ZnP [Pbca, No. 61]; hybrid DFT (HSE06); calculated least direct gap: 1.81 eV; calculated band gap with spin-orbit coupling: 1.41 eV